Computed values

amorphous InGaZnO4 cooled from the melt at 3 K/ps, O atom (bonded to 1 In, 1 Ga and 2 Zn; to 1 Ga and 2 Zn without the defect; 3.00 Å from the defect) at an O vacancy (charge 0; the missing O was bonded to 2 Ga and 2 Zn; nearest metals Ga at 1.5 Å, Zn at 1.8 Å, Zn at 1.9 Å, Ga at 2.4 Å and Zn at 3.5 Å) / HSE06 on r²SCAN geometries (remark: such values missed their lab check; a learned potential made the glass) / NQCC C_Q for ¹⁷O 3.16 MHz